Simulation summary

According to transition-state theory on HSE06-D3(BJ)//r2SCAN+rVV10 with a CCSD(T) cluster correction, the etch step (*Si)3Si• + CHF3(g) → (*Si)3SiF + CHF2(g) (the dangling bond taking F from CHF3) on Si(111), with one H on each top Si atom (1.15 nm² cell) (remark: this method missed its lab check on barriers; semilocal DFT tends to lower or remove radicals' barriers) has a log10 of the reaction rate per free site in s⁻¹ from the gas phase at 1 Torr and 25 °C of -23.5, a log10 of the reaction rate per free site in s⁻¹ from the gas phase at 1 Torr and 250 °C of -12.1, a log10 of the reaction rate per free site in s⁻¹ from the gas phase at 1 Torr and 600 °C of -5.7 and a log base 10 of the per-second reaction rate constant of the adsorbed species at 25 °C of -14.9.